When Mg3Cd2HgS6 (space group C2/m) is calculated with r2SCAN meta-GGA (remark: doubtful: it includes the strain energy of another functional's geometry), the ΔE_mix vs. R-3m MgHgS₂ and R-3m MgCdS₂ is -1.883 meV atom⁻¹.